r²SCAN + Boltzmann transport with a constant mean free path gives PtGe2 (Pnnm) (at the r2SCAN equilibrium geometry, lattice constants ordered c < a < b) (remark: not checked against measurements) a Δρ_⊥/ρ_0 (orbital, averaged over three axes, Bλ = 100 T·nm) of 1.8 %, a Δρ_⊥/ρ_0 (orbital, averaged over three axes, Bλ = 1000 T·nm) of 56 %, a three-axis-averaged longitudinal orbital magnetoresistance at Bλ = 100 T·nm of 0.66 % and a three-axis-averaged longitudinal orbital magnetoresistance at Bλ = 1000 T·nm of 16 %.

r²SCAN ΔSCF on r²SCAN+rVV10 geometries predicts that a Cl atom (in ClMoO; bonded to Mo, and to Mo of the surface) of reacted MoOCl4 (split into ClMoO (on Mo) and 3 × Cl (on Mo)) on Mo(110) (clean surface) (adsorbed at an areal density of 0.89/nm²) (remark: not checked against measurements; other products may be lower) has a BE(Cl 2p3/2) + Φ(adsorbate-free surface) − BE(Cl 2p3/2, Cl bonded to Mo in MoOCl4 gas) of -2.32 eV, an initial-state term of ΔE_B(Cl 2p3/2) relative to Cl attached to Mo in MoOCl4 gas, after adding the work function Φ of the adsorbate-free surface of -0.16 eV and an electronic relaxation part of the work-function-corrected chlorine 2p3/2 XPS shift vs. Cl attached to Mo in MoOCl4 vapour (Φ of the adsorbate-free surface added) of -2.16 eV.

HSE06 hybrid DFT predicts that a C dopant on a Si site adjacent to a F dopant on an O site in low quartz (SiO2) (charge 0, spin 1/2, about C1 symmetry, nucleus: F with 1 Si at 1.58 Å, part of the defect, 2.85 Å from the atom with the most spin) (remark: in a test radical the isotropic part was over 25% off the all-electron value) has an isotropic ¹⁹F hyperfine coupling constant of 20.3 MHz and a ¹⁹F dipolar hyperfine coupling T (A∥ = A_iso + 2T) of 2.32 MHz.

r2SCAN meta-GGA gives a C dopant on an In site in cubic In2O3 (substitutional on Wyckoff letter d (multiplicity 24), surrounded by 6 oxygen atoms averaging 2.19 Å away) a carbon Bader net charge at a total defect charge of +1 of 2.29 e.

r²SCAN+rVV10 predicts that lone tungsten atom on a free-standing one-layer 1T-TiS2 membrane with one missing S atom in the top face (at the energy maximum along the penetration reaction coordinate) (remark: a lower path may be missing; the highest hop lies on one face, not in the crossing) has a h above the central plane of the sheet of 1.91 angstrom, a net Bader charge of W of 0.42 e, a Hirshfeld atomic spin moment, W of 0.99 Bohr magnetons, a N↑ − N↓ of 1.07 Bohr magnetons, a nearest-neighbour W–S distance of 2.35 angstrom and a nearest-neighbour W–Ti distance of 2.35 angstrom.

r²SCAN + Landauer transport predicts that Cu_Sc substitution at the Σ5 (310)[001] STGB in Cu3Au-type Al3Sc (1.89 at/nm² of solute) (remark: this method missed its lab check on pure metals' clean boundaries; may not be converged) has a solute contribution to the specific grain boundary resistance of 0.7 fΩ m², an ASR (area-specific resistance) of 2.50 fΩ m², an average reflection probability R of 59.1 % and a Landauer–Büttiker conductance per unit area of 0.2368 ×10¹⁵ S/m².

LAK on r²SCAN geometries gives an H atom (neighbours Zn at 1.83 Å (which has 4 O), In at 1.88 Å (5 O); nearest O at 2.54 and 2.62 Å) at interstitial H (charge -1; as H on metal; nearest metals Zn at 1.8 Å, In at 1.9 Å, Zn at 2.4 Å, In at 3.3 Å and Zn at 3.4 Å) in amorphous In-Ga-Zn-O (In:Ga:Zn = 2:1:2) (remark: such values missed their lab check, which had only other elements; a learned potential made the glass; usually not the lowest form at this charge) a ²H C_Q of 0.050 MHz and an electric-field-gradient (EFG) asymmetry η of 0.14.

transition-state theory on r²SCAN+rVV10 gives the reaction Hf(NEtMe)4 → C12H31HfN4* + H* (by C-H scission; Hf(NEtMe)4 = tetrakis(ethylmethylamido)hafnium) at a full inhibitor layer of pyridine (bound by pyridine → C5H4N* + ½ H2; 4.7 per nm²), less one molecule per cell, on bare W(110) slab (supercell area 1.48 nm², p_gas = 10 Pa) (remark: not checked against measurements; the inhibitors move aside, over an unknown barrier; with estimated vibrations) an Arrhenius activation energy at 250 °C, relative to the adsorbed state of 1.35 eV, a log10(A / s⁻¹) for the reaction from the adsorbed state at 250 °C of 9.4, a log10 of the forward rate constant from the adsorbed state (s⁻¹) at 250 °C of -3.6, a log10(k_−1/s⁻¹) for the reverse step at 250 °C of 2.1 and a log10 of the reaction probability per surface collision at 250 °C of -14.1.

LAK on r²SCAN geometries predicts that a Ga atom (bonded to 4 O at 1.82 to 1.90 Å) in amorphous InGaZnO4 cooled from the melt at 270 K/ps (quenched structure 3, no defects) (remark: such values missed their lab check; a learned potential made the glass; the sign means little, as η is near 1) has a ⁷¹Ga quadrupole coupling C_Q (eQV_zz/h) of 11.9 MHz.

r²SCAN + Boltzmann transport with a constant relaxation time predicts that Hf5Ge3 (P63/mcm) (r2SCAN lattice parameters and atomic positions) (remark: this method missed its lab check on Hall coefficients for a constant mean free path) has a weak-field ordinary Hall coefficient at 295 K with the magnetic field along the a axis of -2.04 ×10⁻¹⁰ m³/C, a R_H (ordinary, B → 0, B ∥ c, T = 295 K, negative if electron-like) of 9.42 ×10⁻¹⁰ m³/C and a direction-averaged ordinary low-field Hall coefficient R_H at 295 K (negative for electrons) of 1.78 ×10⁻¹⁰ m³/C.

r2SCAN meta-GGA gives polar orthorhombic (Pca21) Hf0.5Zr0.5O2 with Ti on 6.25% of the cation sites ((111) film at -2% biaxial strain, one quasi-random Hf15Zr15Ti2O64 cell) (remark: not checked against measurements) an a of 5.210 angstrom, a b-axis lattice constant of 4.996 angstrom and a c-axis length of 5.031 angstrom.

HSE06 on r²SCAN geometries predicts that a Ga atom (bonded to 4 O; 2.72 Å from the defect) at interstitial H (charge -1; as H on metal; nearest metals Ga at 1.6 Å, Ga at 2.0 Å, Ga at 2.7 Å, Ga at 2.8 Å and Ga at 3.2 Å) in amorphous-phase Ga2O3 (remark: such values missed their lab check; a learned potential made the glass; usually not the lowest form at this charge) has a ⁷¹Ga quadrupole coupling C_Q (eQV_zz/h) of -23.1 MHz.